With DFT (PBEsol), we obtain for Hg substituting for Ga in Mg5GaSn (space group P4/mmm) (1 in 8) (remark: doubtful) a density of states within about 0.4 eV of the Fermi energy of 0.289 states/eV per atom.